Calculated properties

crystal & space group & functional & result \\
\hline
AgPdY2 & P4/mmm & HSE12s & DOS within ~0.2 eV of EF 0.672 states/eV per atom; ⟨vF⟩ 5.624 10⁵ m/s \\
PtRh5 & P4/mmm & LDA & DOS within ~0.2 eV of EF 1.422 states/eV per atom \\
Sn2Co2Si & P-3m1 & HISS & DOS within ~0.2 eV of EF 0.423 states/eV per atom; single-crystal elastic constant C11 236.2 GPa; single-crystal elastic constant C12 114.6 GPa; single-crystal elastic constant C13 68.99 GPa; single-crystal elastic constant C33 16.06 GPa; single-crystal elastic constant C44 -44.65 GPa \\
Ti3Nb3Si4 & Amm2 & r2SCAN & DOS within ~0.2 eV of EF 0.352 states/eV per atom \\